Simulation summary

2H-tantalum diselenide, hafnium replacing tantalum, 1 of 8 replaced | BEEF-vdW (remark: doubtful: the cells may differ in a second way, such as a distortion that only some of them made, so their differences needn't come from the stated change) | mean density of states in a window of roughly ±0.4 eV centred on EF 0.592 states/eV per atom
Ca2Pt2Pd2P3 (I-4m2), neutral palladium on the phosphorus site (4-fold site), 36-atom supercell | OFR2 | mean density of states in a window of roughly ±0.4 eV centred on EF 0.390 states/eV per atom
Y2OsNiGe4 (Pm) | r2SCAN+rVV10 | mean density of states in a window of roughly ±0.4 eV centred on EF 0.466 states/eV per atom
Ti3Fe8Al (P3m1) | r²SCAN (remark: doubtful) | mean density of states in a window of roughly ±0.4 eV centred on EF 0.570 states/eV per atom | DOS spin polarization near EF -8.59 % | highest spin magnetic moment among all atomic sites 2.512 μ_B
Mg4LaZn8 (C2/m), neutral Zn vacancy (site 2 of 4), 26-atom cell | PBEsol | mean density of states in a window of roughly ±0.4 eV centred on EF 0.349 states/eV per atom
Pt5NiGeSi2 (C2), neutral platinum on the germanium site, 36-atom supercell | LDA | mean density of states in a window of roughly ±0.4 eV centred on EF 0.368 states/eV per atom
Pd5HgP (P4/mmm) | HSE06 | mean density of states in a window of roughly ±0.4 eV centred on EF 0.281 states/eV per atom
ordered LaIr2Sn1.5Ge0.5 (P-4m2), neutral hydrogen interstitial, 30-atom supercell | r²SCAN | mean density of states in a window of roughly ±0.4 eV centred on EF 0.466 states/eV per atom